{"formula": "Tl2RuOF5", "sg": "I4mm, No. 107", "xc": "r²SCAN", "formation enthalpy [eV atom⁻¹]": -1.88}
{"formula": "BaLaAuSe3", "sg": "Cmcm, No. 63", "xc": "r2SCAN+rVV10", "average Bader charge of Ba [e]": 1.46, "average Bader charge of La [e]": 1.83, "average Bader charge of Au [e]": -0.23, "average Bader charge of Se [e]": -1.02}
{"formula": "GaV4N2S", "sg": "P-6m2", "xc": "r²SCAN", "orbital-resolved DOS at E_F for Ga 4s (eV⁻¹ per Ga atom)": 0.010, "orbital-resolved DOS at E_F for Ga 4p (eV⁻¹ per Ga atom)": 0.14, "orbital-resolved DOS at E_F for V 3d (eV⁻¹ per V atom)": 1.17, "orbital-resolved DOS at E_F for N 2p (eV⁻¹ per N atom)": 0.14, "orbital-resolved DOS at E_F for S 3p (eV⁻¹ per S atom)": 0.17}
{"formula": "DyCoO3", "sg": "Pnma", "xc": "r2SCAN+U", "m_h* (∥ b) [m_e]": 5.2, "hole effective mass along the a axis [m_e]": 5.4, "m_h* along c [m_e]": 9.4}
{"formula": "MoMnPt6", "sg": "P4/mmm, No. 123", "xc": "r²SCAN", "Mo 4d orbital occupancy per atom": 5.1, "occupied Mo 4d band centre relative to E_F [eV]": -3.60, "Mn 3d orbital occupancy per atom": 5.4, "occupied Mn 3d band centre relative to E_F [eV]": -3.13, "Pt 5d orbital occupancy per atom": 8.9, "occupied Pt 5d band centre relative to E_F [eV]": -3.80}
{"formula": "Ba3Pd", "sg": "Pnma, No. 62", "xc": "r²SCAN", "V_zz(Pd) [×10²¹ V/m²]": 6.00, "EFG asymmetry parameter η at the Pd site": 0.79, "unsigned quadrupole coupling constant (QCC) of Pd [MHz]": 95.7, "highest ν_NQR(Pd) [MHz]": 26.2}
{"formula": "ZnAl2Te3Se", "sg": "P1, No. 1", "xc": "r2SCAN+rVV10", "C11 [GPa]": 59.5, "C12 [GPa]": 28.0, "C13 [GPa]": 30.6, "C22 [GPa]": 57.4, "C23 [GPa]": 30.4, "C33 [GPa]": 59.3}
{"formula": "Li(N2H4)(BH4)", "sg": "Cc, No. 9", "xc": "r2SCAN+rVV10", "electron effective mass m* [m_e]": 2.20}
{"formula": "ThCo2Ge2", "sg": "I4/mmm, No. 139", "xc": "r²SCAN", "Th 6d orbital occupancy per atom": 2.9, "occupied Th 6d band centre relative to E_F [eV]": -2.83, "Th 5f orbital occupancy per atom": 0.5, "occupied Th 5f band centre relative to E_F [eV]": -1.78, "Co 3d orbital occupancy per atom": 7.9, "occupied Co 3d band centre relative to E_F [eV]": -1.79}
{"formula": "ZrAuZn2", "sg": "Cmcm, No. 63", "xc": "r²SCAN", "bulk modulus B_0 [GPa]": 126}
{"formula": "Co5IrPt6", "sg": "Immm, No. 71", "xc": "r²SCAN", "formation enthalpy [eV atom⁻¹]": -0.10}
{"formula": "Bi2RuO6", "sg": "C2/m, No. 12", "xc": "HSE06", "calculated energy band gap [eV]": 1.37}
{"formula": "Rb2Ag(SCN)3", "sg": "P21/c, No. 14", "xc": "r²SCAN", "formation enthalpy [eV atom⁻¹]": -0.29}
{"formula": "Sc2ZrNiIr2Al3", "sg": "Amm2, No. 38", "xc": "r²SCAN", "volume [A^3/atom]": 16.6}
{"formula": "Au3Sb2", "sg": "Ibam, No. 72", "xc": "r²SCAN", "average Bader charge of Au [e]": -0.38, "average Bader charge of Sb [e]": 0.58}
{"formula": "Rh4Ir5", "sg": "Immm", "xc": "r²SCAN", "unscreened Drude plasma frequency ħω_p [eV]": 8.59, "smallest principal value of unscreened ħω_p [eV]": 8.21, "−Re(ε)/Im(ε) at a wavelength of 633 nm": 0.81, "opaque-surface solar absorptance α_sol [%]": 18, "VLT (10 nm film) [%]": 9, "energy width ΔE of the hyperbolic window [eV]": 0.00}
{"formula": "Zr4BiAsP2", "sg": "P-6m2", "xc": "r²SCAN", "volume-normalised absorption cross-section of a small spherical particle in water over 400–700 nm [μm²/μm³]": 14, "volume-normalised absorption cross-section of a small spherical particle in water over 700–1350 nm [μm²/μm³]": 5.5}
{"formula": "Li6Sr3Nb2O11", "sg": "Pmma", "xc": "r²SCAN", "energy spacing of the two uppermost valence bands [eV]": 0.11}
{"formula": "BaVF6", "sg": "C2/m, No. 12", "xc": "HSE06", "calculated smallest direct band-gap energy E_g,dir [eV]": 3.33}
{"formula": "Nb3VMn4", "sg": "P4/mmm, No. 123", "xc": "r²SCAN", "bulk modulus B_0 [GPa]": 144}
{"formula": "PtCuZn2", "sg": "I4/mmm, No. 139", "xc": "r²SCAN", "Pt 5d orbital occupancy per atom": 9.4, "occupied Pt 5d band centre relative to E_F [eV]": -3.71, "Cu 3d orbital occupancy per atom": 9.8, "occupied Cu 3d band centre relative to E_F [eV]": -3.26, "Zn 3d orbital occupancy per atom": 10, "occupied Zn 3d band centre relative to E_F [eV]": -7.74}
{"formula": "Y2Ni3AgSn4", "sg": "P-4m2", "xc": "r²SCAN", "V_zz(Y) [×10²¹ V/m²]": 2.50, "EFG asymmetry parameter η at the Y site": 0.25, "V_zz(Ag) [×10²¹ V/m²]": -0.38, "EFG asymmetry parameter η at the Ag site": 0.00}
{"formula": "MgZr5Ir6", "sg": "Immm, No. 71", "xc": "r²SCAN", "formation enthalpy [eV atom⁻¹]": -0.85}
{"formula": "Ba2Ti6O11N2", "sg": "C2/m", "xc": "r2SCAN + spin-orbit coupling", "hole-band spin splitting [meV]": 0.00, "valence-band linear Rashba/Dresselhaus spin-splitting coefficient [eV Å]": 0.00, "conduction-electron spin splitting [meV]": 0.00, "CB spin-splitting coefficient α [eV Å]": 0.00}